DFT results

At the LAK on r2SCAN geometries level, an H atom (neighbours In at 1.70 Å (which has 3 O); nearest O at 2.77 and 2.80 Å) at interstitial H (charge -1; as H on metal; nearest metals In at 1.7 Å, Zn at 2.5 Å, Ga at 2.7 Å, Ga at 2.7 Å and Ga at 3.6 Å) in amorphous InGaZnO4 (cooled at 3 K/ps) (remark: such values missed their lab check, which had only other elements; a learned potential made the glass; usually not the lowest form at this charge; includes a lasting rearrangement of the glass) shows a ²H quadrupole coupling constant C_Q of 0.073 MHz and an EFG tensor asymmetry of 0.02.